First-principles data

The band of the bend of OH bonded to Si (6 modes per cell) at the reacting site before the step O-H* + HfCl4 → O-HfCl3* + HCl on (101̄0) surface of α-quartz SiO₂ bearing 7.6 vicinal silanols per nm² (simulation cell of 1.3 nm²) was studied in r2SCAN+rVV10 (remark: not checked against measurements), where its infrared intensity I_⊥ (per cell, field perpendicular to the surface plane) equals 170 km/mol.